Computed values

According to DFT (PBE), Al3As2P (Cmc21, orthorhombic) has an average nearest-neighbor distance around As (CN = 4) of 2.479 Å.
At the DFT (PBE) level, ordered In0.2Ga0.4Al0.4As0.2P0.8 (Cm, monoclinic) shows an average nearest-neighbor distance around As (CN = 4) of 2.475 Å and an average nearest-neighbor distance around P (CN = 4) of 2.434 Å.
According to DFT (r2SCAN), Ga4Al2AsP5 (P1, triclinic) has an average nearest-neighbor distance around As (CN = 4) of 2.433 Å.
According to DFT (r2SCAN), Ga5AlSb2As4 (P1, triclinic) has an average nearest-neighbor distance around As (CN = 4) of 2.477 Å.